r²SCAN molecular dynamics predicts that one impact of a neutral 25 eV Ne atom on Si(100)-(2×1) surface with all dimers doubly occupied by H (one per dimer atom) (0° incidence, line of flight 1.92 Å from Si located 1.2 Å under the top and 0.14 Å from Si located 2.5 Å under the top, surface temperature 0 K) (remark: one trajectory, not a mean) has a distance of closest approach between the projectile and any H atom of 2.45 Å, a distance of closest approach between the projectile and any Si atom of 1.22 Å, a maximum E_recoil over all Si atoms of the slab of 14.22 eV and a maximum E_recoil over all H atoms of the slab of 0.11 eV.